amorphous In2O3, O atom (bonded to 4 In; 3.01 Å from the defect) (the higher in coupling of 2 such) at an O vacancy holding one H (charge +1; as H on metal; the missing O was bonded to 4 In; nearest metals In at 2.3 Å, In at 2.4 Å, In at 2.5 Å, In at 2.5 Å and In at 3.0 Å) by HSE06 on r²SCAN geometries (remark: such values missed their lab check; a learned potential made the glass) -> C_Q(¹⁷O) 3.35 MHz